Calculated properties

Q: What does PBE give for HfTiSn2S8 (No. 12) (strained +3% in shear between [100] and [010])?
A: The E_strain is 1.747 meV/atom and the shearing stress (τ) is 0.802 GPa.

Q: What does r²SCAN+rVV10 give for 2H-CrSe2 ((0001) biaxial strain, ε∥ = +2%, ε⊥ = 0)?
A: The E_strain is 9.976 meV/atom and the average in-plane stress (σxx + σyy)/2 (tensile > 0) is 4.091 GPa.

Task: estimate the PBE+D3 result for a freestanding sheet of MgPbO2 (+1.5% equibiaxial in-plane strain).
Answer: E_strain 4.767 meV/atom and average in-plane stress (tensile positive) 1.201 N/m

Task: estimate the MACE-MPA-0 (machine-learned potential) result for ZrV4N5 (No. 71) (+1.2% uniaxial strain parallel to [100]).
Answer: E_strain 0.943 meV/atom and longitudinal stress in uniaxial tension (+) or compression (−) 2.648 GPa

Q: What does PET-MAD-S 1.6 (machine-learned potential) give for BaSrHf2O6 (Fm-3m) (-0.5% biaxial strain in the (111) plane)?
A: The E_strain is 0.693 meV/atom and the average in-plane stress (σxx + σyy)/2 (tensile > 0) is -1.575 GPa.

Task: estimate the PET-OMat-S (machine-learned potential) result for Mo2Ni3Ag3 (Pm) (+1.5% shear strain between [010] and [100]).
Answer: E_strain 0.515 meV/atom and shearing stress (τ) 0.756 GPa

Q: What does PET-OMat-S (machine-learned potential) give for Ge3SiO8 (No. 12) (strained +1.5% in shear between [100] and [010])?
A: The E_strain is 0.977 meV/atom and the shearing stress (τ) is 2.241 GPa.

Q: What does PBEsol give for In4PAs2Sb (Pm) (-1.5% biaxial strain in the (001) plane)?
A: The E_strain is 4.755 meV/atom and the average in-plane stress (σxx + σyy)/2 (tensile > 0) is -1.745 GPa.

Q: What does rigid-ion Morse (force field) give for a freestanding sheet of NiO (in-plane uniaxial ε = +2.4%, ⊥ shortest lattice translation, other dimensions kept constant)?
A: The E_strain is 8.044 meV/atom and the 2D uniaxial stress σ (positive in tension) is 2.524 N/m.

Q: What does PBE+D3(BJ) give for 4H-SnSe2 (-3% (0001) biaxial strain)?
A: The E_strain is 18.41 meV/atom and the average in-plane stress (σxx + σyy)/2 (tensile > 0) is -4.028 GPa.

Q: What does MACE-MPA-0 (machine-learned potential) give for Ag5HgSbO6 (No. 163) (-3.6% (11-20) biaxial strain)?
A: The E_strain is 13.64 meV/atom and the average in-plane stress (σxx + σyy)/2 (tensile > 0) is -3.748 GPa.

Q: What does EAM (force field) give for Co4Pd3Ni (No. 38) ((001) biaxial strain, ε∥ = -3%, ε⊥ = 0)?
A: The E_strain is 29.47 meV/atom and the average in-plane stress (σxx + σyy)/2 (tensile > 0) is -13.45 GPa.